Simulation summary

DFT (r2SCAN) predicts that the point defect Cᵢ in Si (remark: may be far off, from a poor partition) has a Bader charge of the C atom in charge state +1 of -2.42 e, a Bader charge of the C atom in charge state 0 of -2.77 e and a Bader charge of the C atom in charge state -1 of -2.75 e.

rev-vdW-DF2 predicts that CH₃ on CH₃-precovered Rh(111) (precoverage 7.9 nm⁻²) (periodic surface cell of 1.01 square nanometres) (remark: the layer rearranges into a higher form than its reference, and a lower one may exist; the search may have missed a lower arrangement of the layer) has a net atoms-in-molecules (AIM) charge of the adsorbate of -0.16 e, a change in work function due to adsorption of 0.20 eV and a highest harmonic vibrational frequency of the adsorbate of 3095 cm-1.

r2SCAN+rVV10 predicts that the band of the bend of OH bonded to Si (one mode per cell) at the reacting site after the step O-H* + O-Hf(NEtMe)3* → (O)2Hf(NEtMe)2* + HNEtMe (earlier: Hf(NEtMe)4 binds at O-H and loses NEtMe as HNEtMe) on amorphous SiO₂ surface carrying 4.1 × 10¹⁴ OH/cm² (slab model with a cell area of 1.5 nm²) (remark: not checked against measurements; one small patch, and a learned potential made the glass; the product may have lower forms) has an infrared intensity per cell for polarization perpendicular to the surface of 3.9 km/mol.

ωB97X-D3(BJ) predicts that gaseous Au(CO)⁺ (singlet, cation of: carbonylgold) has a harmonic wavenumber of normal mode 1 of 4 in order of increasing frequency of 305 cm-1, a harmonic wavenumber of normal mode 2 of 4 in order of increasing frequency of 307 cm-1, a harmonic wavenumber of normal mode 3 of 4 in order of increasing frequency of 368 cm-1 and a harmonic wavenumber of normal mode 4 of 4 in order of increasing frequency of 2353 cm-1.

scalar-relativistic CCSD(T) gives an isolated pair of neutral Li and Cs atoms (lowest electronic state found, relative to the separate atoms) (remark: not checked against measurements) a V(r = 0.1 Å) of 10933.8 eV, a V(r = 0.125 Å) of 7570.4 eV, a V(r = 0.15 Å) of 5544.1 eV, a V(r = 0.2 Å) of 3285.7 eV, a V(r = 0.25 Å) of 2081.4 eV and a V(r = 0.3 Å) of 1383.5 eV.

PBEsol + Landauer transport gives the Σ3 (55-1)/(117)[1-10] asymmetric tilt grain boundary in fluorite CoSi2 (remark: the same calculation in r2SCAN missed its lab check on pure metals' clean boundaries; may depend on the cell's size) an ASR (area-specific resistance) of 1.64 fΩ m², a R̄ (incident from (551̄) grain) of 57.0 %, a R̄ (incident from (117) grain) of 56.7 % and an area-normalised Landauer conductance, G/A of 0.3478 ×10¹⁵ S/m².

rev-vdW-DF2 gives HF* on Al-terminated Al₃Ti(110) a zero-point energy change on adsorption (ΔZPE) of 0.01 eV, a net atoms-in-molecules (AIM) charge of the adsorbate of -0.11 e, a change in work function due to adsorption of one adsorbate per 1.4 nm² of 0.39 eV and a highest harmonic vibrational frequency of the adsorbate of 3535 cm-1.

DFT (PBEsol) predicts that bcc Rb (r²SCAN geometry) has a Fermi velocity averaged over the Fermi surface of 7.31 ×10⁵ m/s.